{"compound": "clean (10-10)-oriented AlN surface", "system": "N atom (in C10H24N3W; bonded to C and W, and to Al of the surface) of reacted W(NtBu)2(NMe2)2 (split into C10H24N3W (on Al and N) and C2H6N (on Al)), surface coverage 0.59 nm⁻²", "method": "HSE06 ΔSCF on r2SCAN+rVV10 geometries", "remark": "its lab check passed, but had no case like this; other products may be lower", "N 1s BE (vs. E_vac of the adsorbate-free surface, one-point calibration to experiment) [eV]": 402.61, "N 1s chemical shift referenced to the substrate's own N 1s line [eV]": 1.49}
{"compound": "TiN(111) slab capped by a complete layer of NH in place of the next N plane", "system": "surface N atom (bonded to 2 H and 3 Ti; donating an H bond to Cl, donating an H bond to N; 0.2 Å above the adsorbate-free surface's top heavy atom) beside intact adsorbed AlCl3, surface coverage 1.08 nm⁻²", "method": "RPBE ΔSCF on r2SCAN+rVV10 geometries", "remark": "its lab check passed, but had no case like this; an idealized termination; a bond of the surface opens", "BE(N 1s) relative to the Fermi edge with single-line experimental calibration [eV]": 397.91, "N 1s chemical shift referenced to the substrate's own N 1s line [eV]": 0.69}
{"compound": "adsorbate-free W (110) facet", "system": "N atom (bonded to H, C and N, and to W of the surface) of intact adsorbed benzotriazole, surface coverage 0.88 nm⁻²", "method": "PBEsol ΔSCF on r2SCAN+rVV10 geometries", "remark": "its lab check passed, but had no case like this", "BE(N 1s) relative to the Fermi edge with single-line experimental calibration [eV]": 400.66}
{"compound": "NiSi(010) (clean surface, Pnma indexing, b = shortest axis)", "system": "N atom (bonded to 2 C and Hf, and to Ni of the surface) of intact adsorbed HfCp(NMe2)3, surface coverage 0.44 nm⁻²", "method": "r2SCAN ΔSCF on r2SCAN+rVV10 geometries", "remark": "its lab check passed, but had no case like this; the thin slab distorts; the surface is metastable, as it has a lower form", "BE(N 1s) relative to the Fermi edge with single-line experimental calibration [eV]": 398.86}
{"compound": "α-cristobalite SiO2(101) surface with 4.9 single silanol groups per nm²", "system": "N atom (in C6H16HfN2O; bonded to 2 C and Hf; N-C 1.45 Å, N-Hf 2.05 Å) of the adsorbed product of the step O-Hf(NEtMe)3* + O → O-HfO(NEtMe)2* + NEtMe (earlier: Hf(NEtMe)4 binds at O-H and loses NEtMe as HNEtMe), surface coverage 0.61 nm⁻²", "method": "HSE06 ΔSCF on r2SCAN+rVV10 geometries", "remark": "its lab check passed, but had no case like this; the product may have lower forms", "N 1s BE (vs. E_vac of the adsorbate-free surface, one-point calibration to experiment) [eV]": 403.50}
{"compound": "beta-Si3N4 (0001) (clean surface)", "system": "surface N atom (bonded to 2 Si, and to Al of the adsorbate; 0.3 Å below the adsorbate-free surface's top heavy atom) beside intact adsorbed AlMe2(OiPr), surface coverage 0.67 nm⁻²", "method": "PBEsol ΔSCF on r2SCAN+rVV10 geometries", "remark": "its lab check passed, but had no case like this; the surface is metastable, as it has a lower form; at best metastable, as a reacted form is lower", "N 1s BE (vs. E_vac of the adsorbate-free surface, one-point calibration to experiment) [eV]": 402.93, "N 1s chemical shift referenced to the substrate's own N 1s line [eV]": 0.12}
{"compound": "bare Ni(111)", "system": "N atom (in H3N2; bonded to H and N, and to 2 Ni of the surface) of the adsorbed product of the step N2H4 → NHNH2* + H* (N2H4 dissociates at a bond to H), coverage 1.20 per nm²", "method": "r2SCAN ΔSCF on r2SCAN+rVV10 geometries", "remark": "the product may have lower forms", "BE(N 1s) relative to the Fermi edge with single-line experimental calibration [eV]": 398.92}
{"compound": "Ru(0001) fully covered with fcc-site H", "system": "N atom (in a molecule with no bond to the surface; bonded to 2 C and Hf; one of 3 alike) of intact adsorbed HfCp(NMe2)3, surface coverage 0.99 nm⁻²", "method": "r2SCAN ΔSCF on r2SCAN+rVV10 geometries", "remark": "its lab check passed, but had no case like this; at best metastable, as a reacted form is lower", "BE(N 1s) relative to the Fermi edge with single-line experimental calibration [eV]": 397.24}
{"compound": "bare Cu(111)", "system": "N atom (in NH2; bonded to 2 H, and to 2 Cu of the surface; one of 2 alike) of the adsorbed product of the step N2H4 → NH2* + NH2* (N2H4 dissociates at its N-N bond), coverage 1.14 per nm²", "method": "RPBE ΔSCF on r2SCAN+rVV10 geometries", "remark": "the product may have lower forms", "BE(N 1s) relative to the Fermi edge with single-line experimental calibration [eV]": 397.62}
{"compound": "beta-Ga2O3 (010) (clean surface)", "system": "N atom (bonded to 2 C and Hf, and to Ga of the surface; N-C 1.49 to 1.50 Å, N-Hf 2.20 Å, N-surface Ga 2.02 Å) of intact adsorbed HfCp(NMe2)3, surface coverage 0.73 nm⁻²", "method": "HSE06 ΔSCF on r2SCAN+rVV10 geometries", "remark": "its lab check passed, but had no case like this; the surface is metastable, as it has a lower form; partly dissociated, with a bond stretched by over 18%; a bond of the surface opens", "N 1s BE (vs. E_vac of the adsorbate-free surface, one-point calibration to experiment) [eV]": 404.89}
{"compound": "adsorbate-free Ta (110) facet", "system": "N atom (in N2; bonded to N, and to 3 Ta of the surface; one of 2 alike) of reacted N2O (split into N2 (on Ta) and O (on Ta)), surface coverage 0.81 nm⁻²", "method": "PBEsol ΔSCF on r2SCAN+rVV10 geometries", "remark": "other products may be lower", "BE(N 1s) relative to the Fermi edge with single-line experimental calibration [eV]": 398.32}
{"compound": "adsorbate-free Pd (111) facet", "system": "N atom (in C6H18N3Ti; bonded to 2 C and Ti) of the adsorbed product of the step Ti(NMe2)4 → Ti(NMe2)3* + NMe2*, surface coverage 0.95 nm⁻²", "method": "PBEsol ΔSCF on r2SCAN+rVV10 geometries", "remark": "its lab check passed, but had no case like this; the product may have lower forms", "BE(N 1s) relative to the Fermi edge with single-line experimental calibration [eV]": 397.87}
{"compound": "a-InGaZnO4 functionalized with OH at 6.9 groups/nm²", "system": "N atom (in C4H13N2OZr; bonded to 2 C and Zr) of the adsorbed product of the step O-Zr(NMe2)3* + H2O → O-Zr(NMe2)2(OH)* + HNMe2 (earlier: Zr(NMe2)4 binds at O-H and loses NMe2 as HNMe2), surface coverage 0.86 nm⁻²", "method": "PBEsol ΔSCF on r2SCAN+rVV10 geometries", "remark": "its lab check passed, but had no case like this; one small patch, and a learned potential made the glass; the surface is metastable, as it has a lower form; the product may have lower forms", "N 1s BE (vs. E_vac of the adsorbate-free surface, one-point calibration to experiment) [eV]": 402.70}
{"compound": "amorphous Al2O3 on amorphous InGaZn4O7", "system": "added N atom (bonded to 1 Zn at 1.93 Å, 1 Ga at 1.94 Å and 2 Al at 1.95 to 2.03 Å; 1.2 Å into the amorphous Al2O3 from the interface) at an O vacancy with 2 N in place of 2 O beside it (charge 0; 1.3 Å into the amorphous Al2O3 from the interface) in a stack", "method": "PBEsol ΔSCF on HSE06 geometries", "remark": "atoms' shifts narrowly missed their lab check; one small model of the interface; includes a wider rearrangement of the stack; atoms move off their sites", "core-level N 1s binding energy (on a scale that puts the mean O 1s line of the amorphous Al2O3 at 531 eV, calibrated to one measured line of each element) [eV]": 396.69}
{"compound": "adsorbate-free Al (111) facet", "system": "N atom (bonded to 2 C and Hf, and to Al of the surface) of intact adsorbed HfCp(NMe2)3, surface coverage 0.91 nm⁻²", "method": "RPBE ΔSCF on r2SCAN+rVV10 geometries", "remark": "its lab check passed, but had no case like this; the hole is probably overscreened in this small cell", "BE(N 1s) relative to the Fermi edge with single-line experimental calibration [eV]": 399.35}
{"compound": "adsorbate-free Ir (111) facet", "system": "N atom (in C6H18N3Ti; bonded to 2 C and Ti) of the adsorbed product of the step Ti(NMe2)4 → Ti(NMe2)3* + NMe2*, surface coverage 0.98 nm⁻²", "method": "PBEsol ΔSCF on r2SCAN+rVV10 geometries", "remark": "its lab check passed, but had no case like this; the product may have lower forms; the hole is probably overscreened in this small cell", "BE(N 1s) relative to the Fermi edge with single-line experimental calibration [eV]": 397.94}
{"compound": "a-Al2O3 functionalized with OH at 7.2 groups/nm²", "system": "N atom (bonded to 2 C and Zr) of intact adsorbed ZrCp(NMe2)3, surface coverage 0.45 nm⁻²", "method": "r2SCAN ΔSCF on r2SCAN+rVV10 geometries", "remark": "its lab check passed, but had no case like this; one small patch, and a learned potential made the glass; the surface is metastable, as it has a lower form; at best metastable, as a reacted form is lower; a bond of the surface opens", "N 1s BE (vs. E_vac of the adsorbate-free surface, one-point calibration to experiment) [eV]": 403.47}
{"compound": "all-amorphous Al2O3-on-InGaZnO4 stack", "system": "added N atom (bonded to 1 N at 1.56 Å, 2 Al at 1.90 to 2.02 Å and 1 Zn at 2.15 Å; 1.1 Å into the amorphous Al2O3 from the interface) at an O vacancy with 2 N in place of 2 O beside it (charge +2; 0.6 Å into the amorphous Al2O3 from the interface) in a stack", "method": "PBEsol ΔSCF on HSE06 geometries", "remark": "atoms' shifts narrowly missed their lab check; one small model of the interface; includes a wider rearrangement of the stack; an unsure alignment; atoms move off their sites", "core-level N 1s binding energy (on a scale that puts the mean O 1s line of the amorphous Al2O3 at 531 eV, calibrated to one measured line of each element) [eV]": 398.02}
{"compound": "amorphous HfO2 and amorphous SiO2 between TiN(001) electrodes with 1.7 more O per nm²", "system": "N atom (bonded to 6 Ti at 2.09 to 2.17 Å; 2.9 Å from the defect's centre; 2.1 Å into the electrode from the electrode's outer plane against the amorphous HfO2) at O on N's site (in the electrode's outer plane against the amorphous HfO2) in a stack", "method": "r2SCAN ΔSCF", "remark": "atoms' shifts narrowly missed their lab check; one small model of the interface; the stack has a lower, rebuilt form", "N 1s XPS peak position in binding energy (EF = 0, calibrated to one measured peak) [eV]": 397.31, "N 1s XPS peak shift on the binding-energy scale, measured from the mean position inside the defect-free electrode [eV]": 0.13}
{"compound": "bare GaN(10-10)", "system": "surface N atom (bonded to 3 Ga, and to Si of the adsorbate; level with the adsorbate-free surface's top heavy atom; one of 2 alike) beside reacted trisilylamine (split into H7NSi3 (on N) and 2 × H (on Ga)), coverage 1.01 per nm²", "method": "PBEsol ΔSCF on r2SCAN+rVV10 geometries", "remark": "its lab check passed, but had no case like this; other products may be lower", "N 1s BE (vs. E_vac of the adsorbate-free surface, one-point calibration to experiment) [eV]": 402.67, "N 1s chemical shift referenced to the substrate's own N 1s line [eV]": 0.59}